Calculated properties

Crystal & Space group & Case & Theory & Remark & Result \\
\hline
the reaction Ru(C6H6)(tmm)(g) + 11 O3(g) → Ru(s) + C6H6(g) + 4 CO2(g) + 11 O2(g) + 3 H2O(g) & - & tmm: trimethylenemethane & optB88-vdW//rev-vdW-DF2 & this method missed its lab check, putting depositions too far uphill & reaction energy from total electronic energies -39.68 eV; ΔG_rxn (200 °C, each gas at 1 bar) -44.31 eV; ΔG_rxn (300 °C, each gas at 1 bar) -45.32 eV; ΔG_rxn (400 °C, each gas at 1 bar) -46.30 eV \\
MoO(CH2CHCH2) adsorbed on the Mo(321) surface & - & - & rev-vdW-DF2 & this method missed its lab check & formation energy relative to Mo(s), CH4(g), H2O(g) and H2(g) -0.09 eV \\
one Ru adatom on free-standing monolayer h-BN with a four-atom hole (one N and its three neighbours) whose 6 rim atoms each carry one H & - & at the transition state for passing through & r²SCAN+rVV10 & - & out-of-plane distance from the center plane of the sheet 0.49 angstrom; Bader charge of Ru 0.05 e; site-projected moment of Ru (Hirshfeld scheme) 0.04 Bohr magnetons; total magnetization 0 Bohr magnetons; r_min(Ru–B) 2.09 angstrom; r_min(Ru–N) 2.11 angstrom \\
amorphous InGaZnO4 cooled from the melt at 270 K/ps & - & Zn atom (bonded to 4 O at 1.94 to 2.02 Å), defect-free, quenched sample 3 & HSE06 on r²SCAN geometries & such values missed their lab check; a learned potential made the glass & ⁶⁷Zn NQCC (C_Q) -8.3 MHz \\
α-quartz silicon dioxide & - & point defect Y_Si, charge -1 & DFT (r2SCAN) & such values missed their lab check & initial-state O 1s core-level binding energy shift relative to the pristine crystal for an atom 3.9 Å from the defect center -0.71 eV \\
amorphous mixed oxide of indium, gallium and zinc in the atomic proportions 2:2:1 & - & O atom (bonded to 1 In, 1 Ga and 1 Zn at 1.80 to 2.11 Å), defect-free, quenched sample 2 & DFT (r2SCAN) & such values missed their lab check; a learned potential made the glass & electric quadrupole coupling constant C_Q of the O-17 nucleus 5.94 MHz; quadrupole asymmetry parameter η 0.25 \\
clean TiN(100) surface & - & surface Ti atom (bonded to 5 N, and to C of the adsorbate; 0.1 Å below the adsorbate-free surface's top heavy atom) beside intact adsorbed GaMe3, coverage 0.86 per nm² & PBEsol ΔSCF on r²SCAN+rVV10 geometries & its lab check passed, but had no case like this & Ti 2p3/2 binding energy shift relative to the substrate peak 0.07 eV \\
gaseous MoH2F3⁻ & - & triplet, anion of: trifluorodihydridomolybdenum & ωB97X-D3(BJ) & - & minimum bond angle θ(F–Mo–H) 87 °; maximum F-Mo-H angle 158 °; ∠H–Mo–H 84 ° \\
SiH3I on Si-terminated tetragonal WSi2(112) & - & - & r²SCAN+rVV10//rev-vdW-DF2 & the same calculation in rev-vdW-DF2 missed its lab check on binding energies & ΔG_ads (harmonic approximation, 200 °C, 10 Pa) 0.63 eV; ΔG_ads (harmonic approximation, 300 °C, 10 Pa) 0.86 eV; ΔG_ads (harmonic approximation, 400 °C, 10 Pa) 1.08 eV \\
β-silicon nitride & - & point defect N_Si, charge +1, atom: N with 4 N at 1.51 to 1.54 Å, part of the defect & r²SCAN ΔSCF & such values missed their lab check & N 1s BE shift referenced to the mean over N sites in the pristine host 8.21 eV; initial-state component of the N 1s XPS chemical shift, referenced to the mean of all nitrogen sites in the defect-free crystal 9.17 eV; ΔEB(N 1s) due to final-state effects (vs. site-averaged N in the pristine host) -0.96 eV \\
dissociation of SiHBr* into SiBr* and H* on Si-terminated hexagonal MoSi2(10-11) & - & - & r²SCAN+rVV10//rev-vdW-DF2 & not checked against measurements & ΔEr (each adsorbed species calculated separately) -0.58 eV \\
monoclinic zirconium dioxide & #14 & nearest-neighbor N_O–V_O pair, charge +1, on the O site with 3 Zr at 2.05 to 2.16 Å and the O site with 4 Zr at 2.15 to 2.27 Å, atom: N with 4 Zr at 2.08 to 2.30 Å and 1 O at 2.67 Å, part of the defect & DFT (r2SCAN) & - & net Bader charge on N in the ground state -1.73 e \\